We ran DFT-PBEsol on Pb₃SnSe₄ [R3̄m] (-1% biaxial strain in the (0001) plane) and found that its min. optical phonon freq. at Γ (imag. as negative) is 40.59 cm^-1.
When Zn6SeS5 [P31m] is calculated with PET-MAD-S 1.6 (machine-learned potential), the ΔE_f is -0.99 eV/atom.